{"formula": "monoclinic TiHf2SiGe", "sg": "Cm, monoclinic", "xc": "rev-vdW-DF2", "remark": "doubtful: it includes the strain energy of another functional's geometry", "energy of mixing from Hf2TiSi2 and Hf2TiGe2 in the C2/m structure [meV/atom]": 3.911}
{"formula": "monoclinic Ti2Hf4SiGe3", "sg": "Cm, monoclinic", "xc": "rev-vdW-DF2", "remark": "doubtful: it includes the strain energy of another functional's geometry", "energy of mixing from Hf2TiSi2 and Hf2TiGe2 in the C2/m structure [meV/atom]": -11.75}